{"compound": "tetragonal (P42/nmc) HfO2 with Al on 12.5% of the cation sites and Ta on 12.5% of the cation sites", "system": "stress-free, one quasi-random Hf24Al4Ta4O64 cell", "method": "DFT (LDA)", "remark": "not checked against measurements; the tetragonal cell is distorted, and is tetragonal only on average", "ε∞ (mean)": 5.05}
{"compound": "monoclinic P21/c Hf0.5Zr0.5O2 co-doped with Sc (6.25%) and Ta (6.25%) on the cation sublattice", "system": "stress-free, one quasi-random Hf14Zr14Sc2Ta2O64 cell", "method": "r2SCAN+rVV10", "remark": "not checked against measurements", "ε∞ (mean)": 4.78}
{"compound": "ZrO2:(Ta,N) in the polar Pca2₁ phase, 12.5% cation-site Ta and 6.25% anion-site N", "system": "stress-free, one quasi-random Zr28Ta4O60N4 cell", "method": "r2SCAN+rVV10", "remark": "not checked against measurements", "ε∞ (mean)": 5.39}
{"compound": "polar orthorhombic (Pca21) ZrO2 with N on 1.56% of the anion sites and F on 1.56% of the anion sites", "system": "stress-free, Zr32O62NF cell", "method": "DFT (LDA)", "remark": "not checked against measurements", "ε∞ (mean)": 5.52}
{"compound": "monoclinic P21/c ZrO2 co-doped with La (6.25%) and V (6.25%) on the cation sublattice", "system": "stress-free, one quasi-random Zr28La2V2O64 cell", "method": "DFT-PBEsol", "remark": "not checked against measurements", "ε∞ (mean)": 5.48}
{"compound": "monoclinic (P21/c) HfO2 with Y on 6.25% of the cation sites, Sc on 6.25% of the cation sites and compensating vacancies on 3.12% of the O sites", "system": "stress-free, one quasi-random Hf28Y2Sc2O62 cell", "method": "DFT (LDA)", "remark": "not checked against measurements", "ε∞ (mean)": 4.85}
{"compound": "polar orthorhombic (Pca21) HfO2 with Y on 6.25% of the cation sites and compensating vacancies on 1.56% of the O sites", "system": "stress-free, one quasi-random Hf30Y2O63 cell", "method": "DFT-PBEsol", "remark": "not checked against measurements", "ε∞ (mean)": 5.06}
{"compound": "P21/c monoclinic ZrO2 with cation-site La (3.12%) and anion-site Cl (1.56%)", "system": "stress-free, one quasi-random Zr31LaO63Cl cell", "method": "hybrid DFT (HSE06)", "remark": "not checked against measurements", "ε∞ (mean)": 4.54}
{"compound": "Si-doped tetragonal Hf0.5Zr0.5O2 (P42/nmc) with 6.25% of the cation sites substituted", "system": "clamped to the polar phase's (111) plane at -2% biaxial strain, in its own lowest orientation, one quasi-random Hf15Zr15Si2O64 cell", "method": "DFT (r2SCAN)", "remark": "not checked against measurements; the tetragonal cell is distorted, and is tetragonal only on average", "ε∞ (mean)": 4.74}
{"compound": "ZrO2:(Y,F) in the polar Pca2₁ phase, 3.12% cation-site Y and 1.56% anion-site F", "system": "stress-free, one quasi-random Zr31YO63F cell", "method": "hybrid DFT (HSE06)", "remark": "not checked against measurements", "ε∞ (mean)": 4.63}
{"compound": "tetragonal (P42/nmc) ZrO2 co-doped with La on 12.5% and Si on 6.25% of the cation sites, with compensating vacancies on 3.12% of the O sites", "system": "stress-free, one quasi-random Zr26La4Si2O62 cell", "method": "DFT (r2SCAN)", "remark": "not checked against measurements; the tetragonal cell is distorted, and is tetragonal only on average", "ε∞ (mean)": 4.79}
{"compound": "HfO2 in the tetragonal P42/nmc structure with Gd replacing 6.25% of the cations, charge-balanced by vacancies on 1.56% of the O sites", "system": "clamped to the polar phase's (001) plane at +3% biaxial strain, in its own lowest orientation, one quasi-random Hf30Gd2O63 cell", "method": "DFT-PBEsol", "remark": "not checked against measurements; the tetragonal cell is distorted, and is tetragonal only on average", "ε∞ (mean)": 4.88}
{"compound": "m-phase ZrO2 (P21/c) with a germanium content of 25% of all cations", "system": "stress-free, one quasi-random Zr24Ge8O64 cell", "method": "hybrid DFT (HSE06)", "remark": "not checked against measurements; the monoclinic phase is strongly distorted", "ε∞ (mean)": 4.40}
{"compound": "tetragonal (P42/nmc) ZrO2 with Sr on 6.25% of the cation sites and compensating vacancies on 3.12% of the O sites, with the dopants filling adjacent cation planes in turn, normal to the polar phase's c axis", "system": "stress-free, Zr30Sr2O62 cell", "method": "hybrid DFT (HSE06)", "remark": "not checked against measurements; the tetragonal cell is distorted, and is tetragonal only on average", "ε∞ (mean)": 4.59}
{"compound": "tetragonal (P42/nmc) ZrO2 with Sc on 6.25% of the cation sites and compensating vacancies on 1.56% of the O sites", "system": "clamped to the polar phase's (001) plane at -2% biaxial strain, in its own lowest orientation, one quasi-random Zr30Sc2O63 cell", "method": "DFT-PBEsol", "remark": "not checked against measurements", "ε∞ (mean)": 5.56}
{"compound": "Hf0.5Zr0.5O2 in the tetragonal P42/nmc structure with La replacing 6.25% of the cations, charge-balanced by vacancies on 1.56% of the O sites", "system": "clamped to the polar phase's (111) plane at -2% biaxial strain, in its own lowest orientation, one quasi-random Hf15Zr15La2O63 cell", "method": "DFT-PBEsol", "remark": "not checked against measurements; the tetragonal cell is distorted, and is tetragonal only on average", "ε∞ (mean)": 5.22}
{"compound": "polar orthorhombic (Pca21) ZrO2 with Ni on 9.38% of the cation sites and compensating vacancies on 4.69% of the O sites", "system": "stress-free, one quasi-random Zr29Ni3O61 cell", "method": "DFT-PBEsol", "remark": "not checked against measurements", "ε∞ (mean)": 5.58}
{"compound": "6.25 cat.% Al-doped tetragonal ZrO2 (P42/nmc) with 1.56% compensating plus 3.12% uncompensated vacancies on the O sites", "system": "stress-free, one quasi-random Zr30Al2O61 cell", "method": "DFT (LDA)", "remark": "not checked against measurements", "ε∞ (mean)": 6.06}
{"compound": "Ge-doped tetragonal Hf0.5Zr0.5O2 (P42/nmc) with 6.25% of the cation sites substituted", "system": "clamped to the polar phase's (111) plane at +1% biaxial strain, in its own lowest orientation, one quasi-random Hf15Zr15Ge2O64 cell", "method": "r2SCAN+rVV10", "remark": "not checked against measurements; the tetragonal cell is distorted, and is tetragonal only on average", "ε∞ (mean)": 4.84}
{"compound": "monoclinic P21/c HfO2 co-doped with Lu (3.12%) and Ta (3.12%) on the cation sublattice", "system": "stress-free, one quasi-random Hf30LuTaO64 cell", "method": "DFT-PBEsol", "remark": "not checked against measurements", "ε∞ (mean)": 4.97}
{"compound": "polar orthorhombic (Pca21) HfO2 with Sn on 3.12% of the cation sites", "system": "stress-free, one quasi-random Hf31SnO64 cell", "method": "DFT (LDA)", "remark": "not checked against measurements", "ε∞ (mean)": 5.16}
{"compound": "monoclinic (P21/c) Hf0.5Zr0.5O2 with Cd on 6.25% of the cation sites and compensating vacancies on 3.12% of the O sites", "system": "stress-free, one quasi-random Hf15Zr15Cd2O62 cell", "method": "DFT-PBEsol", "remark": "not checked against measurements", "ε∞ (mean)": 5.07}
{"compound": "tetragonal (P42/nmc) HfO2 with uncompensated O vacancies on 3.12% of the O sites", "system": "clamped to the polar phase's (111) plane at +2% biaxial strain, in its own lowest orientation, Hf32O62 cell", "method": "DFT-PBEsol", "remark": "not checked against measurements; the tetragonal cell is distorted, and is tetragonal only on average", "ε∞ (mean)": 5.54}
{"compound": "Al/W co-substituted Pca2₁ Hf0.5Zr0.5O2 (Al on 6.25% of cation sites, W on 3.12% of cation sites)", "system": "stress-free, one quasi-random Zr15Hf14Al2WO64 cell", "method": "DFT-PBEsol", "remark": "not checked against measurements", "ε∞ (mean)": 5.33}
{"compound": "polar orthorhombic (Pca21) HfO2 with Nd on 12.5% of the cation sites and compensating vacancies on 3.12% of the O sites", "system": "stress-free, one quasi-random Hf28Nd4O62 cell", "method": "hybrid DFT (HSE06)", "remark": "not checked against measurements; the polar phase is strongly distorted", "ε∞ (mean)": 4.34}
{"compound": "P42/nmc-phase ZrO2 with 3.12% Sn cation substitution and uncompensated vacancies on 1.56% of the O sites", "system": "stress-free, one quasi-random Zr31SnO63 cell", "method": "hybrid DFT (HSE06)", "remark": "not checked against measurements", "ε∞ (mean)": 4.81}
{"compound": "tetragonal (P42/nmc) ZrO2 with Tm on 12.5% of the cation sites and compensating vacancies on 3.12% of the O sites", "system": "stress-free, one quasi-random Zr28Tm4O62 cell", "method": "DFT (LDA)", "remark": "not checked against measurements", "ε∞ (mean)": 5.43}
{"compound": "polar orthorhombic (Pca21) ZrO2 with Te on 6.25% of the cation sites", "system": "stress-free, one quasi-random Zr30Te2O64 cell", "method": "r2SCAN+rVV10", "remark": "not checked against measurements", "ε∞ (mean)": 5.18}
{"compound": "polar orthorhombic (Pca21) HfO2 with Yb on 18.8% of the cation sites and compensating vacancies on 4.69% of the O sites", "system": "stress-free, one quasi-random Hf26Yb6O61 cell", "method": "hybrid DFT (HSE06)", "remark": "not checked against measurements; the polar phase is strongly distorted; a more distorted form of the stress-free polar phase is lower", "ε∞ (mean)": 4.24}
{"compound": "La+Ta co-substituted HfO2 with the tetragonal P42/nmc structure (cation-site fractions: 6.25% La, 6.25% Ta)", "system": "stress-free, one quasi-random Hf28La2Ta2O64 cell", "method": "DFT-PBEsol", "remark": "not checked against measurements; the tetragonal cell is distorted, and is tetragonal only on average", "ε∞ (mean)": 5.19}
{"compound": "HfO2 in the tetragonal P42/nmc phase", "system": "clamped to the polar phase's (011) plane at +2% biaxial strain, in its own lowest orientation", "method": "DFT (LDA)", "remark": "not checked against measurements; the tetragonal cell is distorted, and is tetragonal only on average", "ε∞ (mean)": 5.11}
{"compound": "Hf0.5Zr0.5O2 in the tetragonal P42/nmc phase with 3.12% anion-site N substitution and compensating vacancies on 1.56% of the O sites", "system": "stress-free, one quasi-random Hf16Zr16O61N2 cell", "method": "DFT (LDA)", "remark": "not checked against measurements", "ε∞ (mean)": 5.52}